Fr2TlRhF6 in Fm-3m
functional: PET-MAD-S 1.6 (machine-learned potential)
shear modulus (Hill average): 18.87 GPa
Young's modulus (Hill average): 49.00 GPa
elastic constant C11: 87.79 GPa
elastic constant C12: 16.79 GPa
elastic constant C44: 12.01 GPa
Poisson's ratio (Hill average): 0.298

Mg2CdZn2Se5 in I-4m2
functional: PET-OMat-S (machine-learned potential)
shear modulus (Hill average): 19.14 GPa
Young's modulus (Hill average): 50.69 GPa
elastic constant C11: 79.50 GPa
elastic constant C12: 24.04 GPa
elastic constant C13: 40.06 GPa
elastic constant C33: 65.69 GPa

Ba2AgO2F in R-3m
functional: PBEsol
shear modulus (Hill average): 12.86 GPa
Young's modulus (Hill average): 35.55 GPa
elastic constant C11: 78.32 GPa
elastic constant C12: 51.33 GPa
elastic constant C13: 38.75 GPa
elastic constant C33: 54.87 GPa

Ba2Sr2Se3Te in Pmmm
functional: LDA
shear modulus (Hill average): 25.74 GPa
Young's modulus (Hill average): 64.78 GPa
Poisson's ratio (Hill average): 0.259
longitudinal speed of sound in a polycrystal: 3.957 km/s
transverse speed of sound in a polycrystal: 2.258 km/s
elastic Debye temperature: 231.8 K

Al2In3P3Sb2 in R3m
functional: PET-OMat-S+D3(BJ) (machine-learned potential)
shear modulus (Hill average): 26.48 GPa
Young's modulus (Hill average): 68.93 GPa
elastic constant C11: 95.04 GPa
elastic constant C12: 38.73 GPa
elastic constant C13: 34.96 GPa
elastic constant C33: 115.3 GPa

O6S2Sr in R3
functional: rVV10
shear modulus (Hill average): 4.37 GPa
Young's modulus (Hill average): 11.49 GPa
elastic constant C11: 29.92 GPa
elastic constant C12: 19.10 GPa
elastic constant C13: -1.38 GPa

As2Na3SbSr3 in P-62m
functional: MACE-MPA-0+D3(BJ) (machine-learned potential)
shear modulus (Hill average): 26.70 GPa
Young's modulus (Hill average): 65.39 GPa
elastic constant C11: 73.06 GPa
elastic constant C12: 19.88 GPa
elastic constant C13: 24.29 GPa
elastic constant C33: 73.08 GPa

Ba2O6SnTi in Fm-3m
functional: optB88-vdW
shear modulus (Hill average): 99.21 GPa
Young's modulus (Hill average): 243.0 GPa
energy of mixing from BaTiO3 and BaSnO3 in the P4mm structure: -4.671 meV/atom
Poisson's ratio (Hill average): 0.225
longitudinal speed of sound in a polycrystal: 6.611 km/s
transverse speed of sound in a polycrystal: 3.939 km/s

Au2In3PtY3 in P-62m
functional: MACE-MPA-0 (machine-learned potential)
shear modulus (Hill average): 35.41 GPa
Young's modulus (Hill average): 94.06 GPa
elastic constant C11: 145.8 GPa
elastic constant C12: 66.25 GPa
elastic constant C13: 80.01 GPa
elastic constant C33: 94.77 GPa

Ni2Fe2CoPd2 in Pm
functional: SevenNet-l3i5 (machine-learned potential)
shear modulus (Hill average): 56.78 GPa
Young's modulus (Hill average): 154.6 GPa
highest zone-centre vibration of the computed cell: 348.8 cm⁻¹
energy of mixing from Ni2Fe2Co3 and Ni2Fe2Pd3 in the R3m structure: 24.82 meV/atom
Poisson's ratio (Hill average): 0.362
longitudinal speed of sound in a polycrystal: 5.226 km/s

Ag2S2SeTeY2 in P1
functional: MACE-MPA-0+D3(BJ) (machine-learned potential)
shear modulus (Hill average): 26.60 GPa
Young's modulus (Hill average): 69.50 GPa
highest zone-centre vibration of the computed cell: 266.2 cm⁻¹
energy of mixing from YAgSSe and YAgSTe in the P21 structure: 5.985 meV/atom
Poisson's ratio (Hill average): 0.307
longitudinal speed of sound in a polycrystal: 4.029 km/s

LaCe2In2 in Imm2
functional: PET-OMat-S (machine-learned potential)
shear modulus (Hill average): 19.22 GPa
Young's modulus (Hill average): 50.63 GPa
highest zone-centre vibration of the computed cell: 149.3 cm⁻¹
Poisson's ratio (Hill average): 0.317
longitudinal speed of sound in a polycrystal: 3.184 km/s
transverse speed of sound in a polycrystal: 1.648 km/s